Calculated properties

Crystal & Space group & Theory & Cell volume per atom [Å^3/atom] \\
\hline
W3PtS6Se2 & P3m1 & rev-vdW-DF2 & 19.0 \\